Calculated properties

Si(100)-(2×1) with every dimer capped by one NH₂ and one H, the NH₂ groups aligned on one side of the row, surface Si atom (bonded to 3 Si, and to F of the adsorbate; 2.9 Å below the adsorbate-free surface's top heavy atom; one of 2 alike) beside reacted ClF3 (split into Cl (on Si) and 3 × F (on Si)), areal coverage of 0.85 per square nanometer by HSE06 ΔSCF on r²SCAN+rVV10 geometries (remark: other products may be lower) → Si 2p3/2 XPS peak position on a binding-energy scale zeroed at the adsorbate-free surface's vacuum level and calibrated with one measured line 104.38 eV, Si 2p3/2 BE shift from the substrate signal 1.03 eV
trimethylsilylated α-cristobalite SiO₂(101) (2.4 OSiMe3/nm², 2.4 OH/nm²), surface Si atom (bonded to O and 2 C, and to O of the adsorbate; 1.3 Å below the adsorbate-free surface's top heavy atom) beside reacted HCOOH (turned into C2H5O2 (with CH3 from the slab, on Si)), areal coverage of 0.61 per square nanometer by r²SCAN ΔSCF on r²SCAN+rVV10 geometries (remark: its lab check passed, but had no case like this; one of several forms of this termination; other products may be lower) → Si 2p3/2 XPS peak position on a binding-energy scale zeroed at the adsorbate-free surface's vacuum level and calibrated with one measured line 106.55 eV, Si 2p3/2 BE shift from the substrate signal -1.29 eV, initial-state term of ΔE_B(Si 2p3/2) relative to the substrate line -1.13 eV, final-state (screening) contribution to the Si 2p3/2 binding energy shift from the substrate line -0.16 eV